Relaxed structures from a DFT study of a free-standing (0001) film of 7 cation layers cut from α (corundum, R-3c) Al2O3; indexed on a 4.8 × 4.8 × 13.0 Å cell, 2×2 cell, bare, doped with 2 Ca for Al and 1 O vacancy per 78 Å² cell

They can include metastable forms, forms that only their symmetry keeps from distorting, and reference structures, such as a clean host or a free molecule. Many lattices were held, and may come from another functional. Learned potentials proposed many of the starting structures, and made any amorphous part.

A film (54 Al, 2 Ca and 83 O atoms), relaxed in r2SCAN+rVV10:
139
Lattice="9.4992 0 0 4.7496 8.2266 0 0 0 27.4" pbc="T T F"
Al 2.394 4.1 6.999
Al 7.151 4.103 7.01
Al 4.749 8.213 7.067
Al 9.499 8.216 7.076
O 1.685 0.033 7.161
O 6.434 0.028 7.171
O 3.879 1.435 7.161
O 8.631 1.431 7.162
O 1.583 2.633 7.172
O 6.333 2.635 7.162
O 4.071 4.14 7.168
O 8.832 4.141 7.162
O 6.261 5.53 7.154
O 11.015 5.528 7.174
O 3.949 6.729 7.156
O 8.707 6.727 7.151
Al 4.765 2.728 8.03
Al 9.512 2.727 8.036
Al 7.135 6.844 8.014
Al 11.884 6.845 8.041
Al 2.384 1.357 8.303
Al 7.135 1.359 8.301
Al 4.762 5.478 8.296
Al 9.513 5.472 8.302
O 5.506 1.46 9.3
O 10.238 1.458 9.311
O 3.265 2.749 9.325
O 8.02 2.762 9.295
O 5.49 4.018 9.327
O 10.244 4.005 9.349
O 7.859 5.545 9.291
O 12.623 5.556 9.315
O 5.659 6.842 9.295
O 10.414 6.828 9.313
O 7.918 8.118 9.271
O 12.646 8.118 9.285
Al 2.389 4.123 10.19
Al 7.128 4.109 10.191
Al 4.745 8.208 10.248
Al 9.541 8.199 10.244
Al 9.466 2.74 10.612
Al 4.782 2.768 10.607
Al 7.137 6.821 10.583
Al 11.904 6.84 10.637
O 1.536 0.014 11.361
O 4.073 1.312 11.41
O 8.711 1.322 11.434
O 8.739 6.889 11.442
O 11 8.194 11.441
O 6.404 2.865 11.511
O 3.824 4.075 11.545
O 8.583 4.107 11.525
O 11.166 5.323 11.521
O 6.401 5.369 11.518
O 4.019 6.922 11.474
O 11.085 2.797 11.594
Al 2.484 1.344 12.053
Al 7.079 1.324 12.287
Al 4.746 5.513 12.345
Al 9.512 5.481 12.298
Al 7.126 4.107 12.818
Al 2.372 4.082 12.861
Ca 9.624 0.243 13.131
Ca 9.37 8.211 13.171
O 2.454 0.317 13.715
O 5.758 1.628 13.747
O 7.95 2.638 13.712
O 10.232 4.095 13.741
O 5.51 4.215 13.726
O 3.304 5.424 13.739
O 8.05 5.509 13.731
O 10.338 6.463 13.741
O 7.603 0.111 13.751
O 3.076 2.619 13.767
O 5.481 6.566 13.783
Al 4.754 2.822 14.533
Al 11.897 6.8 14.529
Al 7.032 6.814 14.573
Al 9.346 2.954 14.73
Al 7.065 1.379 15.002
Al 4.749 5.457 15.026
Al 9.516 5.522 15.032
Al 2.456 1.429 15.171
O 8.804 1.485 15.82
O 8.56 6.942 15.817
O 4.071 1.465 15.902
O 10.919 2.737 15.899
O 4.022 3.994 15.919
O 13.321 6.862 15.895
O 11.104 8.117 15.925
O 6.348 8.159 15.945
O 6.236 2.774 15.963
O 8.757 4.085 15.985
O 6.392 5.609 15.959
O 11.142 5.576 15.952
Al 2.386 4.13 16.772
Al 7.101 4.145 16.803
Al 9.508 8.225 16.788
Al 14.213 8.225 16.769
Al 4.779 2.753 17.199
Al 7.096 6.88 17.207
Al 11.857 6.861 17.179
Al 9.502 2.751 17.268
O 3.266 0.008 18.086
O 8.014 0.017 18.075
O 5.479 1.294 18.115
O 10.222 1.292 18.101
O 3.113 2.836 18.073
O 7.871 2.846 18.109
O 5.644 4.122 18.124
O 10.399 4.113 18.108
O 7.854 5.427 18.112
O 12.608 5.408 18.102
O 5.475 6.961 18.11
O 10.224 6.953 18.097
Al 2.372 1.382 19.102
Al 7.119 1.381 19.104
Al 4.74 5.498 19.109
Al 9.492 5.5 19.109
Al 4.745 0.011 19.372
Al 9.493 0.009 19.367
Al 7.118 4.129 19.389
Al 11.87 4.126 19.365
O 1.565 0.118 20.238
O 6.316 0.112 20.241
O 3.867 1.318 20.24
O 8.62 1.316 20.243
O 1.676 2.712 20.238
O 3.936 4.224 20.242
O 10.991 5.427 20.246
O 4.046 6.829 20.246
O 6.431 2.71 20.255
O 8.691 4.229 20.251
O 6.24 5.433 20.261
O 8.8 6.831 20.251
Al 4.748 2.752 20.373
Al 9.495 2.751 20.401
Al 7.118 6.868 20.385
Al 11.866 6.862 20.386
